Simulation summary

DFT-HSE06 run on β-Si3N4, chromium substitutional on silicon (Cr_Si), charge +1, spin 1/2, about Cs symmetry, nucleus: N with 2 Si at 1.76 Å and 1 Cr at 1.79 Å, 1.79 Å from the atom with the most spin finished: p-orbital spin population in the atom's PAW sphere = 0.013 electrons
DFT-HSE06 run on α-quartz SiO2, hydrogen-germanium pair (H_i–Ge_Si), charge 0, spin 1/2, about C1 symmetry, nucleus: O with 2 Si at 1.61 to 1.62 Å, 3.25 Å from the atom with the most spin (remark: this charge is never the stable one) finished: p-orbital spin population in the atom's PAW sphere = 0.005 electrons
DFT-HSE06 run on alpha-Al2O3 (R-3c), Ge on Al's site next to interstitial H, charge -1, spin 1/2, about C3 symmetry, nucleus: O with 3 Al at 1.80 to 1.90 Å, 2.46 Å from the atom with the most spin, mean of 3 alike finished: p-orbital spin population in the atom's PAW sphere = 0.047 electrons
DFT-HSE06 run on monoclinic HfO2, iron substitutional on hafnium (Fe_Hf), charge +1, spin 5/2, about C1 symmetry, nucleus: O with 1 Fe at 2.21 Å and 2 Hf at 2.21 to 2.25 Å, 2.21 Å from the atom with the most spin finished: p-orbital spin population in the atom's PAW sphere = 0.747 electrons